Calculated properties

According to DFT-r2SCAN, ScMo$_{3}$C$_{3}$ (space group Pm$\bar{3}$m) has a square root of the Fermi-surface average of v_F² of 4.60 10⁵ m/s.
At the DFT-r2SCAN level, 4Hb-tantalum(IV) sulfide shows a square root of the Fermi-surface average of v_F² of 4.24 10⁵ m/s and an average in-plane plasma frequency (r2SCAN) of 4.25 eV.
At the DFT-r2SCAN level, Y$_{3}$Sc$_{3}$OsTe$_{2}$ (space group P$\bar{6}$2m) shows a square root of the Fermi-surface average of v_F² of 1.82 10⁵ m/s and a maximum-to-minimum plasma frequency ratio of 1.51.
According to DFT-r2SCAN, Lu$_{2}$Y$_{2}$ThIn$_{3}$ (space group Cmcm) has a square root of the Fermi-surface average of v_F² of 2.08 10⁵ m/s.